First-principles data

Si(100)-(2×1), with one Cl on each dimer atom, etch step (*Si)2(*SiCl)SiCl + MeOH(g) → (*Si)2(*SiCl)Si(OCH3) + HCl(g) (MeOH replacing Cl), 1.18 nm² cell by r2SCAN+rVV10 => zero-point correction to the activation barrier (from the adsorbed state) 0.04 eV, zero-point correction to the transition-state energy (relative to the separated reactants) 0.05 eV, zero-point correction to the adsorption energy before reaction 0.02 eV, zero-point correction to the reaction energy (from the separated reactants to the separated products) -0.09 eV